r²SCAN with HSE06 band edges run on Ba2CaTeO6 [Fm-3m], F on O's site finished: zero-phonon line energy E_ZPL for capture of a hole by the defect with charge -1 = 3.59 eV, relaxation energy for hole capture in charge state -1 = 1.45 eV, mean energy of the phonons coupled to hole capture by a centre of charge -1 = 57 meV, lower limit on the Huang–Rhys factor for hole capture by a center of charge -1 = 25.4, classical activation energy for non-radiative capture of a hole by the defect with charge -1 = 0.79 eV, photoluminescence peak energy for radiative recombination of a valence-band hole with the defect in charge state -1 = 2.14 eV
hybrid DFT (HSE06) run on Ti3Pt4Bi2Sb2 [I-42m], (001) surface, ending in half a plane of Pt over TiBi2, from the bulk band edges finished: electron affinity χ = 3.84 eV